Relaxed structures from a DFT study of these cases:
- tetrakis(ethylmethylamido)hafnium adsorbed on amorphous Al2O3 with 7.2 F per nm²
- the reaction Hf(NEtMe)4 → Hf(NEtMe)3* + NEtMe* (Hf(NEtMe)4 = tetrakis(ethylmethylamido)hafnium) on amorphous Al2O3 with 7.2 F per nm²
- the reaction F* + Hf(NEtMe)4 → NEtMe* + HfF(NEtMe)3 (Hf(NEtMe)4 = tetrakis(ethylmethylamido)hafnium) on amorphous Al2O3 with 7.2 F per nm²

They can include metastable forms and reference structures, such as a clean host or a free molecule. Learned potentials proposed many of the starting structures, and made any amorphous part.

A slab (Al72C12F16H44HfN4O106), relaxed in r2SCAN+rVV10 with the first 104 atoms held:
255
Lattice="14.9465 0 0 -0.4733 14.8365 0 0 0 35" pbc="T T F"
H 10.179 3.767 6
H 2.469 11.185 6
H 1.038 0.044 6.198
H 8.275 7.462 6.198
H 3.041 3.541 6.731
H 10.277 10.959 6.731
O 0.355 0.411 6.761
O 10.582 3.503 6.828
O 7.592 7.829 6.761
O 2.872 10.921 6.828
H 12.92 3.476 7.071
H 5.21 10.894 7.071
O 3.419 3.941 7.52
O 10.655 11.36 7.52
H 5.532 0.909 7.611
H 12.769 8.327 7.611
O 12.959 4.206 7.703
H 6.51 6.627 7.696
O 5.249 11.624 7.703
H 13.746 14.045 7.696
O 0.908 3.279 7.923
O 9.609 5.759 7.856
O 8.144 10.697 7.923
O 1.899 13.177 7.856
O 2.869 1.349 8.008
O 5.553 1.782 8.013
O 10.106 8.767 8.008
O 12.79 9.2 8.013
O 9.796 0.95 8.106
Al 0.861 1.464 8.097
Al 9.611 2.621 8.104
O 7.967 3.343 8.13
Al 11.228 4.802 8.081
O 2.086 8.368 8.106
Al 8.097 8.882 8.097
Al 1.901 10.039 8.104
O 0.257 10.761 8.13
Al 3.518 12.22 8.081
O 6.422 5.827 8.281
O 13.659 13.245 8.281
Al 8.092 5.105 8.485
Al 0.382 12.523 8.485
Al 4.02 2.601 8.626
O 11.853 6.381 8.639
Al 11.257 10.019 8.626
O 4.143 13.8 8.639
O 14.058 1.818 8.656
O 6.348 9.236 8.656
Al 2.06 4.405 8.78
Al 10.14 7.227 8.85
Al 9.296 11.824 8.78
Al 2.43 14.646 8.85
Al 14.329 3.702 8.858
Al 6.62 11.12 8.858
O 3.364 5.818 9.201
O 10.6 13.236 9.201
Al 6.812 2.434 9.336
O 10.482 3.667 9.326
Al 14.048 9.853 9.336
O 2.772 11.086 9.326
Al 10.332 0.011 9.432
O 1.192 0.202 9.424
Al 2.622 7.429 9.432
O 8.428 7.62 9.424
O 5.396 3.583 9.509
O 0.506 5.039 9.528
Al 5.085 5.312 9.5
O 12.633 11.001 9.509
O 7.743 12.458 9.528
Al 12.322 12.73 9.5
O 2.82 3.28 9.972
O 10.057 10.698 9.972
Al 12.64 7.015 10.114
Al 4.93 14.433 10.114
O 6.635 0.832 10.174
Al 13.199 1.684 10.16
O 8.344 5.219 10.245
O 13.872 8.251 10.174
Al 5.489 9.102 10.16
O 0.634 12.638 10.245
O 11.574 0.961 10.329
O 3.864 8.38 10.329
O 13.266 3.426 10.36
O 5.556 10.844 10.36
O 3.74 0.205 10.503
O 10.977 7.623 10.503
O 8.234 2.634 10.619
O 0.524 10.052 10.619
Al 7.493 6.852 10.739
O 1.411 7.275 10.674
Al -0.216 14.27 10.739
O 8.648 14.694 10.674
Al 9.451 3.925 10.782
Al 1.741 11.344 10.782
O 5.783 6.028 10.955
O 13.02 13.446 10.955
O 13.334 5.786 11.122
O 5.624 13.205 11.122
Al 0.322 5.853 11.183
Al 7.559 13.271 11.183
O 14.385 0.993 11.252
O 6.675 8.411 11.252
Al 7.978 1.094 11.604
Al 0.268 8.512 11.604
Al 2.644 3.565 11.674
Al 12.524 4.332 11.681
Al 9.859 10.988 11.688
Al 4.828 11.749 11.693
O 3.06 11.833 11.841
O 10.743 4.403 11.887
Al 2.854 0.297 12.05
Al 10.119 7.733 12.045
Al 3.328 8.352 12.041
Al 11.04 0.93 12.051
O 1.093 4.441 12.191
O 8.54 6.927 12.222
O 8.32 11.873 12.229
O 0.777 14.387 12.257
O 9.536 1.709 12.539
O 2.789 2.008 12.473
O 1.823 9.116 12.517
O 9.968 9.422 12.48
O 3.979 4.293 12.632
O 12.371 1.971 12.682
Al 5.187 5.706 12.678
O -0.035 7.118 12.651
O 4.637 9.405 12.657
O 11.185 11.689 12.673
Al 12.427 13.087 12.685
O 7.205 14.537 12.651
Al 14.023 1.189 12.925
Al 6.268 8.663 12.907
O 3.701 6.894 12.988
O 10.935 14.304 12.99
O 11.18 6.803 13.11
O 3.486 14.254 13.114
O 5.451 1.982 13.265
O 6.683 4.787 13.288
O 12.601 9.348 13.321
O 13.884 12.144 13.27
O 12.691 4.528 13.501
O 4.979 11.941 13.489
O 6.192 7.082 13.591
O 13.423 14.459 13.648
Al 10.845 4.99 13.695
Al 7.79 6.258 13.738
F 1.447 12.432 13.658
Al 3.21 12.444 13.68
Al 3.79 2.88 13.895
Al 0.677 3.876 13.917
F 9.089 4.999 13.919
Al 10.944 10.247 13.949
Al 0.071 13.598 13.874
O 14.419 2.544 13.969
Al 6.437 3.233 14.045
O 6.682 9.974 13.96
Al 7.877 11.294 13.986
Al 4.903 0.503 14.142
Al 13.619 10.611 14.053
Al 12.089 7.877 14.217
Al 1.69 9.564 14.24
Al 9.402 2.134 14.283
Al 4.792 10.294 14.327
Al 12.505 2.803 14.361
Al 0.204 7.046 14.388
Al 7.401 14.384 14.384
O 10.757 3.217 14.474
O 3.023 10.636 14.461
O 2.104 3.189 14.622
O 0.045 9.76 14.577
O 7.796 2.458 14.663
Al 3.446 7.191 14.73
O 9.287 10.55 14.698
Al 10.645 14.573 14.727
O 0.044 5.282 14.769
O 9.46 0.361 14.856
O 1.786 7.803 14.862
O 7.254 12.683 14.878
F 5.041 3.711 15.021
O 8.679 7.183 15.036
O 13.479 7.157 15.032
O 5.739 14.599 15.009
O 1.071 14.77 14.978
O 3.783 1.459 15.08
Al 13.149 5.383 15.107
O 10.897 8.783 15.092
F 12.236 11.059 15.069
F 12.12 1.147 15.187
F 4.435 8.591 15.164
O 11.327 5.727 15.369
O 3.488 13.071 15.43
Al 2.072 1.565 15.501
Al 9.203 8.879 15.646
Al 5.402 12.9 15.613
F 3.8 5.909 15.683
F 0.259 12.679 15.652
F 10.992 13.307 15.705
F 13.038 3.757 15.854
F 5.256 11.108 15.872
Al 9.798 6.25 16.137
Al 1.839 13.513 16.105
F 8.032 9.36 16.732
F 9.031 4.964 16.838
F 1.262 1.963 16.901
H 1.363 10.656 16.944
H 3.107 10.944 17.035
H 8.138 12.019 16.996
F 9.977 7.618 17.146
F 2.55 14.816 17.138
H 7.415 14.487 17.245
H 6.386 0.559 17.36
H 4.583 1.613 17.632
C 2.164 11.082 17.563
N 5.662 13.281 17.55
N 1.909 12.515 17.807
C 6.446 14.534 17.754
H -0.172 12.193 17.938
H 5.901 11.22 17.991
H 0.089 14.698 17.977
C 7.875 12.069 18.051
C 6.374 12.157 18.28
H 2.193 10.51 18.493
H 8.23 11.147 18.51
C 0.621 12.648 18.541
H 8.409 12.903 18.508
Hf 3.695 13.685 18.575
C 4.402 1.852 18.681
H 3.495 2.471 18.706
H 6.647 14.699 18.817
C 0.257 14.085 18.866
H 5.248 2.457 19.022
H 6.21 12.281 19.35
N 4.236 0.649 19.497
H 0.681 12.066 19.467
H 14.284 14.101 19.451
H 1.035 14.585 19.455
H 2.267 11.135 20.249
N 3.736 12.614 20.295
H 5.462 13.781 20.699
H 2.914 1.622 20.798
C 3.816 0.992 20.851
C 2.877 11.658 20.981
C 4.845 13.005 21.162
H 5.112 2.7 21.253
H 3.522 0.076 21.366
H 5.491 12.146 21.384
H 3.507 10.892 21.454
H 1.296 13.018 21.573
H 5.801 1.142 21.717
C 4.876 1.721 21.671
C 1.961 12.282 22.03
H 4.499 13.422 22.115
H 1.345 11.512 22.499
H 4.519 1.877 22.692
H 2.523 12.78 22.821

A slab (Al72C12F16H44HfN4O106), relaxed in r2SCAN+rVV10 with the first 104 atoms held:
255
Lattice="14.9465 0 0 -0.4733 14.8365 0 0 0 35" pbc="T T F"
H 10.179 3.767 6
H 2.469 11.185 6
H 1.038 0.044 6.198
H 8.275 7.462 6.198
H 3.041 3.541 6.731
H 10.277 10.959 6.731
O 0.355 0.411 6.761
O 10.582 3.503 6.828
O 7.592 7.829 6.761
O 2.872 10.921 6.828
H 12.92 3.476 7.071
H 5.21 10.894 7.071
O 3.419 3.941 7.52
O 10.655 11.36 7.52
H 5.532 0.909 7.611
H 12.769 8.327 7.611
O 12.959 4.206 7.703
H 6.51 6.627 7.696
O 5.249 11.624 7.703
H 13.746 14.045 7.696
O 0.908 3.279 7.923
O 9.609 5.759 7.856
O 8.144 10.697 7.923
O 1.899 13.177 7.856
O 2.869 1.349 8.008
O 5.553 1.782 8.013
O 10.106 8.767 8.008
O 12.79 9.2 8.013
O 9.796 0.95 8.106
Al 0.861 1.464 8.097
Al 9.611 2.621 8.104
O 7.967 3.343 8.13
Al 11.228 4.802 8.081
O 2.086 8.368 8.106
Al 8.097 8.882 8.097
Al 1.901 10.039 8.104
O 0.257 10.761 8.13
Al 3.518 12.22 8.081
O 6.422 5.827 8.281
O 13.659 13.245 8.281
Al 8.092 5.105 8.485
Al 0.382 12.523 8.485
Al 4.02 2.601 8.626
O 11.853 6.381 8.639
Al 11.257 10.019 8.626
O 4.143 13.8 8.639
O 14.058 1.818 8.656
O 6.348 9.236 8.656
Al 2.06 4.405 8.78
Al 10.14 7.227 8.85
Al 9.296 11.824 8.78
Al 2.43 14.646 8.85
Al 14.329 3.702 8.858
Al 6.62 11.12 8.858
O 3.364 5.818 9.201
O 10.6 13.236 9.201
Al 6.812 2.434 9.336
O 10.482 3.667 9.326
Al 14.048 9.853 9.336
O 2.772 11.086 9.326
Al 10.332 0.011 9.432
O 1.192 0.202 9.424
Al 2.622 7.429 9.432
O 8.428 7.62 9.424
O 5.396 3.583 9.509
O 0.506 5.039 9.528
Al 5.085 5.312 9.5
O 12.633 11.001 9.509
O 7.743 12.458 9.528
Al 12.322 12.73 9.5
O 2.82 3.28 9.972
O 10.057 10.698 9.972
Al 12.64 7.015 10.114
Al 4.93 14.433 10.114
O 6.635 0.832 10.174
Al 13.199 1.684 10.16
O 8.344 5.219 10.245
O 13.872 8.251 10.174
Al 5.489 9.102 10.16
O 0.634 12.638 10.245
O 11.574 0.961 10.329
O 3.864 8.38 10.329
O 13.266 3.426 10.36
O 5.556 10.844 10.36
O 3.74 0.205 10.503
O 10.977 7.623 10.503
O 8.234 2.634 10.619
O 0.524 10.052 10.619
Al 7.493 6.852 10.739
O 1.411 7.275 10.674
Al -0.216 14.27 10.739
O 8.648 14.694 10.674
Al 9.451 3.925 10.782
Al 1.741 11.344 10.782
O 5.783 6.028 10.955
O 13.02 13.446 10.955
O 13.334 5.786 11.122
O 5.624 13.205 11.122
Al 0.322 5.853 11.183
Al 7.559 13.271 11.183
O 14.385 0.993 11.252
O 6.675 8.411 11.252
Al 7.978 1.094 11.604
Al 0.268 8.512 11.604
Al 2.643 3.557 11.687
Al 12.519 4.33 11.693
Al 9.879 11 11.68
Al 4.802 11.754 11.689
O 10.732 4.419 11.895
O 3.017 11.846 11.883
Al 11.032 0.946 12.047
Al 10.11 7.738 12.04
Al 3.314 8.345 12.041
Al 2.899 0.294 12.059
O 1.099 4.442 12.212
O 8.533 6.924 12.225
O 8.342 11.883 12.203
O 0.832 14.343 12.223
O 9.533 1.723 12.536
O 2.756 1.992 12.476
O 1.821 9.129 12.535
O 9.986 9.433 12.466
O 12.344 2.023 12.663
O 3.976 4.256 12.658
Al 5.166 5.681 12.683
O -0.033 7.122 12.653
O 4.626 9.396 12.651
O 11.214 11.701 12.659
Al 12.43 13.116 12.69
O 7.213 14.536 12.653
Al 13.985 1.253 12.908
Al 6.254 8.651 12.897
O 3.684 6.88 12.979
O 10.948 14.328 12.992
O 11.173 6.821 13.107
O 3.486 14.226 13.139
O 5.4 1.918 13.339
O 6.653 4.77 13.321
O 12.611 9.361 13.331
O 13.909 12.191 13.34
O 12.669 4.569 13.518
O 4.991 11.924 13.465
O 6.171 7.073 13.582
O 13.442 14.504 13.586
Al 10.833 5.025 13.707
Al 7.763 6.26 13.74
Al 3.232 12.438 13.741
Al 0.1 13.672 13.749
Al 3.734 2.796 13.944
O 6.705 9.976 13.908
Al 10.962 10.253 13.93
Al 7.886 11.304 13.928
O 14.38 2.591 13.952
Al 0.695 3.866 13.967
F 9.078 5.036 13.966
F 1.431 12.45 13.96
Al 6.384 3.206 14.07
Al 13.627 10.621 14.069
Al 4.897 0.426 14.25
Al 12.083 7.883 14.224
Al 9.398 2.163 14.279
Al 1.709 9.588 14.273
Al 4.815 10.295 14.313
Al 12.499 2.846 14.376
Al 0.218 7.05 14.39
Al 7.438 14.405 14.387
O 10.746 3.252 14.485
O 3.054 10.66 14.496
O 7.788 2.471 14.638
O 0.064 9.803 14.59
O 2.087 3.127 14.682
Al 3.454 7.194 14.725
O 9.304 10.585 14.653
Al 10.66 14.605 14.73
O 0.047 5.294 14.783
O 9.483 0.394 14.854
O 1.797 7.815 14.867
O 7.311 12.684 14.851
O 13.489 7.183 15.03
O 8.633 7.252 15.013
O 0.97 14.62 15.036
O 3.684 1.349 15.102
F 4.991 3.643 15.064
Al 13.15 5.415 15.122
F 4.461 8.592 15.126
O 10.872 8.793 15.076
F 12.232 11.069 15.068
O 5.825 14.623 15.087
F 12.138 1.176 15.169
O 11.31 5.812 15.387
O 3.669 13.177 15.46
Al 9.157 8.955 15.604
Al 1.987 1.468 15.675
F 3.843 5.914 15.667
Al 5.551 12.904 15.698
F 11.005 13.321 15.684
F 13.01 3.801 15.869
F 5.346 11.077 15.853
Al 9.779 6.378 16.13
Al 2.09 13.688 16.139
F 7.797 9.571 16.476
F 0.779 2.026 16.68
F 9.041 5.142 16.937
F 1.33 12.409 16.864
H 9.209 11.541 16.966
F 2.657 0.251 17.141
F 9.782 7.836 17.104
H 3.445 10.553 17.166
H 8.198 13.265 17.221
H 5.237 0.559 17.344
H 7.239 14.743 17.33
H 6.042 7.157 17.387
H 3.877 8.12 17.51
H 10.416 10.389 17.548
N 6.125 12.916 17.547
C 7.355 13.729 17.729
C 9.682 11.152 17.871
H 4.096 13.01 18.116
N 5.606 9.047 18.232
C 3.355 10.108 18.157
C 6.299 7.767 18.267
H 7.381 7.901 18.267
C 4.173 8.837 18.294
H 2.295 9.909 18.326
Hf 6.736 10.737 18.319
H 10.273 11.979 18.292
C 5.357 0.173 18.357
C 5.033 13.495 18.41
H 6.21 0.674 18.815
N 8.722 10.624 18.821
H 7.607 13.83 18.788
H 4.467 0.454 18.919
H 3.66 10.852 18.898
H 6.032 7.186 19.161
H 3.911 8.333 19.24
H 5.209 13.193 19.443
H 10.407 9.795 19.719
C 9.41 10.151 20.018
H 8.672 8.123 20.118
N 6.218 11.166 20.241
H 7.861 12.472 20.398
H 4.82 9.667 20.584
C 8.707 9.017 20.743
H 9.592 10.983 20.717
H 3.594 11.873 20.865
H 7.685 9.286 21.012
C 6.993 12.154 20.978
C 5.266 10.501 21.122
H 6.414 13.052 21.235
H 9.246 8.766 21.659
C 4.165 11.407 21.671
H 7.365 11.729 21.921
H 5.811 10.068 21.977
H 3.472 10.823 22.28
H 4.568 12.2 22.302

A slab (Al72C12F16H44HfN4O106), relaxed in r2SCAN+rVV10 with the first 104 atoms held:
255
Lattice="14.9465 0 0 -0.4733 14.8365 0 0 0 35" pbc="T T F"
H 10.179 3.767 6
H 2.469 11.185 6
H 1.038 0.044 6.198
H 8.275 7.462 6.198
H 3.041 3.541 6.731
H 10.277 10.959 6.731
O 0.355 0.411 6.761
O 10.582 3.503 6.828
O 7.592 7.829 6.761
O 2.872 10.921 6.828
H 12.92 3.476 7.071
H 5.21 10.894 7.071
O 3.419 3.941 7.52
O 10.655 11.36 7.52
H 5.532 0.909 7.611
H 12.769 8.327 7.611
O 12.959 4.206 7.703
H 6.51 6.627 7.696
O 5.249 11.624 7.703
H 13.746 14.045 7.696
O 0.908 3.279 7.923
O 9.609 5.759 7.856
O 8.144 10.697 7.923
O 1.899 13.177 7.856
O 2.869 1.349 8.008
O 5.553 1.782 8.013
O 10.106 8.767 8.008
O 12.79 9.2 8.013
O 9.796 0.95 8.106
Al 0.861 1.464 8.097
Al 9.611 2.621 8.104
O 7.967 3.343 8.13
Al 11.228 4.802 8.081
O 2.086 8.368 8.106
Al 8.097 8.882 8.097
Al 1.901 10.039 8.104
O 0.257 10.761 8.13
Al 3.518 12.22 8.081
O 6.422 5.827 8.281
O 13.659 13.245 8.281
Al 8.092 5.105 8.485
Al 0.382 12.523 8.485
Al 4.02 2.601 8.626
O 11.853 6.381 8.639
Al 11.257 10.019 8.626
O 4.143 13.8 8.639
O 14.058 1.818 8.656
O 6.348 9.236 8.656
Al 2.06 4.405 8.78
Al 10.14 7.227 8.85
Al 9.296 11.824 8.78
Al 2.43 14.646 8.85
Al 14.329 3.702 8.858
Al 6.62 11.12 8.858
O 3.364 5.818 9.201
O 10.6 13.236 9.201
Al 6.812 2.434 9.336
O 10.482 3.667 9.326
Al 14.048 9.853 9.336
O 2.772 11.086 9.326
Al 10.332 0.011 9.432
O 1.192 0.202 9.424
Al 2.622 7.429 9.432
O 8.428 7.62 9.424
O 5.396 3.583 9.509
O 0.506 5.039 9.528
Al 5.085 5.312 9.5
O 12.633 11.001 9.509
O 7.743 12.458 9.528
Al 12.322 12.73 9.5
O 2.82 3.28 9.972
O 10.057 10.698 9.972
Al 12.64 7.015 10.114
Al 4.93 14.433 10.114
O 6.635 0.832 10.174
Al 13.199 1.684 10.16
O 8.344 5.219 10.245
O 13.872 8.251 10.174
Al 5.489 9.102 10.16
O 0.634 12.638 10.245
O 11.574 0.961 10.329
O 3.864 8.38 10.329
O 13.266 3.426 10.36
O 5.556 10.844 10.36
O 3.74 0.205 10.503
O 10.977 7.623 10.503
O 8.234 2.634 10.619
O 0.524 10.052 10.619
Al 7.493 6.852 10.739
O 1.411 7.275 10.674
Al -0.216 14.27 10.739
O 8.648 14.694 10.674
Al 9.451 3.925 10.782
Al 1.741 11.344 10.782
O 5.783 6.028 10.955
O 13.02 13.446 10.955
O 13.334 5.786 11.122
O 5.624 13.205 11.122
Al 0.322 5.853 11.183
Al 7.559 13.271 11.183
O 14.385 0.993 11.252
O 6.675 8.411 11.252
Al 7.978 1.094 11.604
Al 0.268 8.512 11.604
Al 2.646 3.568 11.676
Al 12.526 4.328 11.686
Al 9.869 10.988 11.683
Al 4.824 11.754 11.709
O 10.74 4.41 11.89
O 3.056 11.821 11.87
Al 11.038 0.934 12.05
Al 10.126 7.733 12.046
Al 3.323 8.351 12.037
Al 2.855 0.294 12.068
O 1.101 4.446 12.202
O 8.542 6.937 12.225
O 8.323 11.86 12.216
O 0.788 14.363 12.235
O 9.533 1.711 12.54
O 2.808 2.01 12.466
O 1.82 9.119 12.517
O 9.988 9.423 12.475
O 3.991 4.302 12.618
O 7.217 14.526 12.64
O 12.364 1.982 12.675
Al 5.198 5.702 12.673
O -0.033 7.119 12.651
O 4.635 9.42 12.65
O 11.19 11.692 12.666
Al 12.428 13.098 12.679
Al 14.021 1.203 12.921
Al 6.273 8.665 12.903
O 3.707 6.9 12.988
O 10.926 14.306 12.985
O 11.188 6.812 13.114
O 3.489 14.245 13.15
O 5.494 1.996 13.226
O 13.884 12.155 13.246
O 6.709 4.804 13.273
O 12.635 9.354 13.311
O 12.689 4.539 13.504
O 6.193 7.091 13.599
O 4.956 11.967 13.554
O 13.408 14.47 13.63
Al 10.853 4.995 13.7
Al 7.798 6.279 13.746
F 1.416 12.404 13.705
Al 3.164 12.447 13.721
O 14.408 2.562 13.948
Al 3.793 2.895 13.895
Al 0.703 3.85 13.947
Al 10.966 10.252 13.935
Al 0.063 13.629 13.867
Al 6.458 3.248 14.028
F 9.101 5.033 13.956
O 6.675 9.984 13.956
Al 13.632 10.635 14.044
Al 7.904 11.28 13.964
Al 4.933 0.543 14.118
Al 12.117 7.884 14.207
Al 1.672 9.554 14.234
Al 9.409 2.14 14.286
Al 4.775 10.263 14.321
Al 12.514 2.809 14.361
Al 0.211 7.004 14.382
Al 7.43 14.383 14.369
O 10.761 3.225 14.472
O 3.016 10.61 14.488
O 2.151 3.207 14.634
O 0.056 9.821 14.627
O 7.809 2.48 14.669
Al 3.437 7.18 14.725
O 9.307 10.545 14.682
Al 10.658 14.578 14.724
O 0.049 5.263 14.781
O 1.776 7.795 14.847
O 7.268 12.67 14.831
O 1.107 14.824 14.843
O 9.469 0.365 14.855
F 5.063 3.747 14.988
O 8.678 7.225 15.049
O 13.495 7.152 15.03
O 5.759 14.592 14.961
O 3.83 1.489 15.064
Al 13.151 5.378 15.116
O 10.934 8.796 15.088
F 12.244 11.072 15.056
F 12.123 1.153 15.182
F 4.442 8.574 15.153
O 11.331 5.735 15.376
Al 5.427 12.874 15.451
O 3.435 13.013 15.522
Al 2.116 1.545 15.594
F 0.129 12.861 15.638
F 3.792 5.934 15.724
Al 9.253 8.903 15.667
F 10.99 13.306 15.698
F 13.031 3.757 15.858
F 5.243 11.064 15.87
Al 9.804 6.267 16.132
Al 1.783 13.675 16.12
F 0.933 2.097 16.658
H 2.135 10.744 16.667
F 8.156 9.473 16.798
F 9.018 5.005 16.854
H 0.446 11.055 16.948
F 2.708 0.302 16.998
F 9.999 7.642 17.136
H 1.64 8.512 17.342
H 6.469 0.324 17.381
C 1.43 11.17 17.403
H 7.291 11.806 17.365
N 5.59 13.07 17.401
H 7.652 13.513 17.37
H 5.976 9.052 17.472
H 4.292 14.76 17.499
H 4.053 7.757 17.659
N 1.763 12.573 17.714
C 6.992 12.756 17.815
C 5.286 14.458 17.828
Hf 3.837 11.757 17.975
H 0.56 0.077 18.211
N 4.098 9.771 18.182
H 6.047 10.628 18.216
C 2.064 8.204 18.298
C 5.55 9.654 18.279
H 1.458 10.568 18.317
H 1.881 7.132 18.399
C 3.561 8.426 18.38
H -0.151 12.487 18.557
C 0.812 12.946 18.813
H 5.346 14.561 18.91
H 1.52 8.703 19.102
C 0.554 14.419 19.063
H 5.857 9.216 19.238
H 1.922 0.146 19.314
C 7.245 12.724 19.316
H 3.903 8.072 19.367
H 8.272 12.402 19.491
H 1.159 12.455 19.729
H 3.344 14.135 19.699
H 6.578 12.028 19.828
H 7.125 13.705 19.775
H -0.14 14.489 19.904
N 3.848 12.101 19.952
C 3.6 13.43 20.49
H 4.633 10.286 20.633
H 2.186 10.105 20.924
C 4.078 11.137 21.027
H 4.484 13.818 21.015
H 2.765 13.432 21.201
C 2.789 10.633 21.665
H 4.713 11.604 21.793
H 2.191 11.448 22.074
H 3.009 9.94 22.48
